Computed values

## clean Ru(0001), C atom (bonded to 2 H and 2 C) of intact adsorbed 3-hexyne, θ = 0.99 nm⁻²
RPBE ΔSCF on r2SCAN+rVV10 geometries results
remark: not checked against measurements
core-level C 1s binding-energy shift (relative to C bonded to 2 H and 2 C in gaseous hexyne, after adding the adsorbate-free surface's work function): -1.67 eV